Simulation summary

crystal	space group	case	functional	remark	r2SCAN E_act for CH4_ads dissociation [eV]	dissociative adsorption barrier of gas-phase CH4 (r2SCAN) [eV]	E_ads(dissociated CH4, adjacent fragments, r2SCAN) [eV]	r2SCAN saddle-point energy for CH4 dissociation [eV]
Ba3AlSb3	#64	(001) surface plane	r²SCAN	on (001), C next to Ba, H to Ba and Sb	1.68	1.554	1.55	1.55